Computed values

compound	space group	system	functional	remark	result	experiment
VCp2 adsorbed on bare Cu(111)	-	1.14 intact molecules per nm²	r2SCAN+rVV10	-	net charge of the adsorbed species by Bader partitioning 0.04 e; work function change upon adsorption -1.12 eV; absolute value of the Hirshfeld magnetic moment on the adsorbate 3.00 Bohr magnetons	-
polar orthorhombic (Pca21) HfO2 with Zr on 75% of the cation sites, with the dopants filling adjacent cation planes in turn, normal to the polar phase's a axis	-	stress-free, Zr24Hf8O64 cell, uniform polarization reversal with the polar and spacer layers swapping roles	DFT-r2SCAN	the same calculation in r2SCAN+rVV10 missed its lab check; another path to the same state is lower; real films switch at far lower fields	ideal coercive field from the steepest point of the switching energy profile, forward 13.8 MV/cm; intrinsic switching field from the maximum slope of the energy path, backward 14.1 MV/cm	-
bare Mo(110) slab	-	C atom (in C8H10O2Ru; bonded to 3 C and Ru; one of 2 alike) of reacted tricarbonyl(2,3-dimethylbutadiene)ruthenium (split into C8H10O2Ru (on Mo) and CO (on Mo)), areal coverage of 0.89 per square nanometer	r2SCAN on r2SCAN+rVV10 geometries	other products may be lower; a charge-transfer final state, so the main line may lie higher	QTAIM charge of C in the presence of the core hole, including the hole's charge -1.22 e; adsorbate Bader electron gain in the core-hole state (overstates charge transfer) 0.86	-
monoclinic ZrO$_2$	P2$_1$/c, No. 14	interstitial In diffusion, path: the lowest for long-range travel within one plane, charge +3	DFT-HSE06	not checked against measurements	E$_{mig}$ 2.14 eV	-
Sb_6 on clean Ti-terminated TiN(111)	-	minimum-energy configuration found, non-reacted with the surface	r2SCAN+rVV10	this method missed its lab check; a larger cell may hold a lower, longer shape; the program warned about an electronic state; the slab's magnetism may be an artefact	binding energy of one atom to the rest of the adsorbed cluster, relative to an isolated adatom (positive if bound) 0.04 eV	-
HfO$_2$ (polar orthorhombic Pca2₁) doped with Dy on 6.25% of the cation sublattice and charge-balanced by vacancies on 1.56% of O sites	-	zero stress, one Hf$_{30}$Dy$_2$O$_{63}$ SQS supercell, coherent switching path through the t-phase	DFT-r2SCAN	the same calculation in r2SCAN+rVV10 missed its lab check; the tetragonal structure is distorted; real films switch at far lower fields	ideal coercive field from the steepest point of the switching energy profile, forward 15.9 MV/cm; intrinsic switching field from the maximum slope of the energy path, backward 12.0 MV/cm	-
dissociation of adsorbed HN(CH$_3$)$_2$ into adsorbed N(CH$_3$)$_2$ and an adsorbed H atom on Si-terminated IrSi(011) (axes b < a < c)	-	-	harmonic transition-state theory on optB88-vdW//rev-vdW-DF2	the same calculation in rev-vdW-DF2 missed its lab check on barriers	200 °C forward rate constant, log10(k/s⁻¹) 6.6; 300 °C forward rate constant, log10(k/s⁻¹) 7.7; 400 °C forward rate constant, log10(k/s⁻¹) 8.5; common logarithm of the rate constant of the back reaction in s⁻¹ per site, at 300 °C and unit coverages 7.2; log10 γ at 300 °C, γ = reaction probability per gas-surface collision 0.0	-
CH$_3$C(C)CHC(C)CH$_3$ adsorbed on CN-precovered Ru(0001) with 2.0 CN per nm²	-	periodic surface cell of 1.02 square nanometres	rev-vdW-DF2	-	minimum adsorbate–surface C–Ru distance 1.99 Å; length of the longest C-C bond within the adsorbed species 1.51 Å	-
diamond cubic Si	Fd-3m	Ti on Si's site, net spin 0 μB at charge 0 and 1 μB at charge -1	HISS	such barriers missed their lab check, and real ones can be far lower	Marcus activation energy for electron capture by the defect in charge state 0 1.02 eV	-
gas-phase dissociative ionization e⁻ + Si(NMe2)(OMe) → Si(OMe)⁺ + NMe2 + 2 e⁻	-	-	r2SCAN-D4//ωB97X-D3(BJ)	not checked against measurements	thermochemical reaction threshold ΔE(0 K) 10.10 eV	-
ZrO$_2$ (polar orthorhombic Pca2₁) doped with Co on 3.12% of the cation sublattice and charge-balanced by vacancies on 1.56% of O sites	-	zero external stress, single Zr$_{31}$CoO$_{63}$ SQS cell, lowest-lying free (unconstrained) switching path found, 32-f.u. cell	HSE06 on r2SCAN+rVV10 geometries	-	calculated band-gap energy (at the transition state) 4.60 eV	-
gas-phase ion-pair formation e⁻ + RuCp(CO) → Ru(CO)⁺ + Cp⁻ + e⁻	-	-	PBE0-D3(BJ)//ωB97X-D3(BJ)	not checked against measurements	thermochemical reaction threshold ΔE(0 K) 9.33 eV	-
[Cu(CHN$_4$)(H$_2$O)$_2$](aq)	-	T-shaped, singlet, ligand bound by 1 ring N; ligand, in any protonation state: tetrazolate	ωB97M-V/SMD//B3LYP-D4 with no outer waters	a structure keeps a stray imaginary mode	Cu IAO atomic charge 0.71 e; intrinsic atomic orbital charge on the tetrazolate ligand -0.79 e; mean IAO fragment charge per aquo ligand 0.04 e; IAO partial charge of the most positively charged hydrogen atom 0.444 e	-
gas-phase dissociative electron attachment e⁻ + InMe2Et → InMe2⁻ + C2H5	-	-	r2SCAN-D4//ωB97X-D3(BJ)	not checked against measurements	thermochemical reaction threshold ΔE(0 K) 0.99 eV	-
InGaZnO$_4$ (amorphous)	-	reaction In-O + H2O → In-OH + H-O of one molecule with one In-O bond, at one 2.09 Å bond picked as typical, with the attacked In bonded to 5 O, and the leaving O to 1 Ga, 1 Zn and 1 In at angles of 102° and 137° to the bond	transition-state theory on r2SCAN+rVV10	not checked against measurements; a learned potential made the glass; other bonds change too; the search is unsure in glasses with a metal; rough, as the saddle's unstable mode wasn't resolved; the attacked bond doesn't fully break; no tunnelling or back reaction	log10 of the number of reactions per bond per second at 400 °C when equilibrated with the gas at 1 bar -4.5; log10 of the number of reactions per bond per second at 900 °C when equilibrated with the gas at 1 bar -0.7	-
the aqueous cleavage of the Si-O bond of SiF3-OSiH3 (a cluster model of SiO2) by HF with H3O⁺	-	3 further explicit waters, etchant at 1 mol/L, its parts already together, associative path	DLPNO-CCSD(T)/CBS//B3LYP-D4 plus ωB97M-V/SMD solvation	this method missed its lab check	ΔG(separated reactants → reactant complex) at 25 °C 27.8 kJ/mol; ΔG at 25 °C from the separated reactants to the first transition state (Si–F bond formation with hydrogen transfer) 46.7 kJ/mol; ΔG of the first intermediate (adduct) vs. separated reactants at 25 °C 27.5 kJ/mol; Gibbs free energy of the second transition state (H transfer) relative to the separated reactants at 25 °C 41.8 kJ/mol; Gibbs free energy of the second intermediate (adduct) relative to the separated reactants at 25 °C 32.7 kJ/mol; ΔG(separated reactants → Si-O cleavage TS3) at 25 °C 43.8 kJ/mol	-
electron-induced fragmentation of a free B(OH$_2$) molecule into a singly charged boron cation, neutral H$_2$O and 2 outgoing electrons	-	-	CCSD(T)//ωB97X-D3(BJ)	not checked against measurements; the neutral has a lower form	thermochemical reaction threshold ΔE(0 K) 8.36 eV	-
gaseous RhCp(NH3)	-	name: ammine(cyclopentadienyl)rhodium	B2GP-PLYP-D3(BJ)//ωB97X-D3(BJ)	not checked against measurements; the ion is at best metastable	vertical electron detachment energy of the rearranged anion 0.78 eV	-
AlN(0001), with NH2 on three in four of the top Al atoms and NH3 on the rest, after adsorbing 6.0 HF per nm²	-	1.00 nm² cell	r2SCAN+rVV10	the polar slab has an unscreened field	average Bader charge before modification on lifted surface N bonded to 1 added H -1.51 e; average Bader atomic charge after the modification, for lifted surface N bonded to 1 of the added H -1.13 e	-
the aqueous cleavage of the Ge-S bond of Ge(OH)3-SGeH3 (a cluster model of sulfur-passivated germanium) by acid hydrolysis with H3O⁺	-	3 further explicit waters, etchant at 1 mol/L, associative path	PBE0-D3(BJ)/SMD//B3LYP-D4	this method missed its lab check; probably too high, as the hydronium must stay beside the bond	ΔG(separated reactants → reactant complex) at 25 °C 17.9 kJ/mol; first transition-state Gibbs energy referenced to infinitely separated reactants (germanium–oxygen bond formation and 2 hydrogen transfers, 25 °C) 100.0 kJ/mol; ΔG(INT) vs. separated reactants (adduct, 25 °C) 89.7 kJ/mol; Gibbs free energy of TS2 (Ge–S bond cleavage with H transfer) relative to the separated reactants at 25 °C 89.2 kJ/mol; free energy of the product complex with respect to the isolated reactants at 25 °C 53.8 kJ/mol	-
the reaction C2H2* → CHC* + H* on Al/Rh-terminated RhAl(110)	-	-	harmonic transition-state theory on rev-vdW-DF2	this method missed its lab check on barriers	200 °C forward rate constant, log10(k/s⁻¹) -0.3; 300 °C forward rate constant, log10(k/s⁻¹) 2.3; 400 °C forward rate constant, log10(k/s⁻¹) 4.1; common logarithm of the rate constant of the back reaction in s⁻¹ per site, at 300 °C and unit coverages 4.6; log10 γ at 300 °C, γ = reaction probability per gas-surface collision 0.0	-
amorphous SiO$_2$ with 4.1 OH/nm²	-	MoO2Cl2 adsorbed on a full inhibitor layer of (3-aminopropyl)triethoxysilane (bound by APTES + H* → SiC7H18NO2* + C2H6O; 1.4 per nm²), 1.45 nm² periodic slab model	transition-state theory on r2SCAN+rVV10	not checked against measurements; one patch of a glass that a learned potential made; the slab has a lower form; with estimated vibrations	Arrhenius desorption activation energy of the intact molecule at 400 °C 0.91 eV; log10 of the attempt frequency for molecular desorption in s⁻¹ at 400 °C 18.4; log10 of the first-order rate constant for molecular desorption in s⁻¹ at 250 °C 9.6; log10 of the first-order rate constant for molecular desorption in s⁻¹ at 400 °C 11.5; log10 of the first-order rate constant for molecular desorption in s⁻¹ at 550 °C 12.8	-
SiGe (space group F-43m) doped with 3.7×10²⁰ cm⁻³ C occupying 1.56% of the Si sublattice	-	ordered alloy, neutral dopants in a periodic supercell, undoped r2SCAN lattice parameters, without SOC	LAK on r2SCAN geometries	not checked against measurements	change in VBM energy due to doping, with the host atom cores as reference -0.002 eV; spectral weight P$_{Km}$(k) of the valence band edge state 99 %; carbon character of the valence band edge 0.7 %; shift of the conduction band minimum on doping, referenced to the host atomic cores -0.008 eV; retained spectral weight at the conduction band minimum (CBM) 95 %; C character of the CBM 2.0 %	-
polar dissociation of an isolated AlCl(NiPr2) molecule to Al(NiPr2)⁺ and Cl⁻ by electron impact	-	-	r2SCAN-D4//ωB97X-D3(BJ)	not checked against measurements	thermochemical reaction threshold ΔE(0 K) 7.17 eV	-
RuSi	Pm-3m, No. 221	-	RPBE	-	a-axis lattice constant 2.948 Å	a = 2.9 Å (α, CsCl type)
layered hexagonal AlN (layers constrained to be planar) with 50% of the cations replaced by Sc atoms that fill adjacent basal planes one after another	-	Al$_{24}$Sc$_{24}$N$_{48}$ supercell, zero stress	r2SCAN+rVV10	-	Sc effective coordination number 4.7; average length of bonds to Sc 2.095 Å; Al effective coordination number 4.9; average length of bonds to Al 2.031 Å; N effective coordination number 4.8; average length of bonds to N 2.060 Å	-
amorphous In-Ga-Zn oxide (In:Ga:Zn = 10:1:1)	-	O atom (bonded to 3 In and 1 Zn; 2.79 Å from the defect) at an O vacancy holding one H (charge +1; as H on metal; the missing O was bonded to 3 In and 1 Zn; nearest metals In at 2.1 Å, In at 2.2 Å, Zn at 2.4 Å, In at 2.8 Å and In at 3.4 Å)	HSE06 on r2SCAN geometries	such values missed their lab check; a learned potential made the glass	¹⁷O QCC (C_Q) 4.19 MHz	-
pseudomorphic Co on TiN(111), with a full layer of O in the places of the next N	-	-	RPBE	the same calculation in r2SCAN+rVV10 missed its lab check on wetting; an idealized termination	per-atom energy of deposited monolayer 1 relative to the unstrained bulk metal (negative if the film wets the substrate) 1.99 eV; ΔE$_f$ (ML 2) per atom vs. unstrained bulk metal -0.09 eV; ΔE$_f$ (ML 3) per atom vs. unstrained bulk metal 0.48 eV; Δγ for the first monolayer, bulk-metal reference 4.13 J/m^2; adsorption energy per atom of the first monolayer, free-atom reference (positive = exothermic) 2.36 eV	-
dissociative electron ionisation of an isolated AlF$_3$ molecule giving neutral AlF$_2$, F⁺ and 2 outgoing electrons	-	-	PBE0-D3(BJ)//ωB97X-D3(BJ)	not checked against measurements	thermochemical reaction threshold ΔE(0 K) 23.79 eV	-
amorphous Al$_2$O$_3$ with 7.2 OH/nm²	-	reaction [C2H3O2]* + MoCl5 → Cl* + [C2H3O2]MoCl4* at a full inhibitor layer of acetic acid (bound by AcOH + OH* → C2H3O2* + H2O; 5.4 per nm²), lateral cell area 1.11 nm², under 10 Pa of gas	transition-state theory on optB88-vdW//r2SCAN+rVV10	not checked against measurements; an unconfirmed saddle; one patch of a glass that a learned potential made; other bonds change too; the reference layer relaxed to a lower form; the slab has a lower form; with estimated vibrations	k$_B$ T² d ln k/dT for the reaction from the adsorbed state at 400 °C 2.12 eV; lg(k/s⁻¹) for the reaction starting from the adsorbed state, 400 °C -2.7; log10 of the backward rate constant (s⁻¹) at 400 °C 4.7; log10(forward TOF / s⁻¹) at 400 °C, without the back reaction -9.5	-
H at an interstitial site in amorphous In-Ga oxide (In:Ga = 1:5 at. ratio)	-	per-site values, averaged	DFT-HSE06	a learned potential made the glass; not checked against measurements; leaves out levels buried in the valence band, so may be too shallow; some of its traps are shallow in r2SCAN, and may ionise in a larger cell	filled Kohn-Sham defect level relative to the conduction band minimum (charge -1, as a hydroxyl beside two trapped electrons) -1.62 eV	-
H at an interstitial site in amorphous Ga-Zn oxide (Ga:Zn = 1:5 at. ratio)	-	Fermi energy at E$_C$, chemical potential set by ½H$_2$	DD-PBE0	a learned potential made the glass; not checked against measurements	σ$_{Ef}$ at the most stable site, over samples, q = +1 0.13 eV; sample-to-sample standard deviation of the defect formation energy at the lowest-energy site (q = -1, only hydride configurations counted at q = -1) 0.31 eV	-